DFT results

According to r²SCAN on HSE06 geometries, a substitutional W atom (W_C) in C in Fd-3m, cubic (charge 0, spin 1, about Td symmetry, nucleus: C with 4 C at 1.54 Å, 3.57 Å from the atom with the most spin, mean of 6 alike) (remark: in a test radical the isotropic part was over 25% off the all-electron value) has an isotropic ¹³C hyperfine coupling a of 0.02 MHz and an axial ¹³C hyperfine coupling b (A∥ = a + 2b) of 0.43 MHz.
At the HSE06 hybrid DFT level, Rh substituting for Si (Rh_Si) in 4H-SiC in P63mc, hexagonal (4H polytype, charge -2, spin 3/2, on the hexagonal site of Si, about C3v symmetry, nucleus: C with 4 Si at 1.87 to 1.91 Å, 4.79 Å from the atom with the most spin, mean of 3 alike) shows an isotropic ¹³C hyperfine coupling a of 3.37 MHz, an axial ¹³C hyperfine coupling b (A∥ = a + 2b) of 0.43 MHz, a net spin on the atom (in its Voronoi cell) of 0.011 electrons, a net s spin on the atom (in its PAW sphere) of 0.001 electrons and a net p spin on the atom (in its PAW sphere) of 0.005 electrons.